1. BaCoO3 (Cmcm), (100) surface, 5.7 Å film: DFT-HSE06 ionization energy 5.02 eV
2. chalcopyrite CuAlSe2 (I-42d): PET-OMAD-S (machine-learned potential) bulk modulus 70 GPa; vs experimental value: bulk modulus = 84 GPa (chalcopyrite)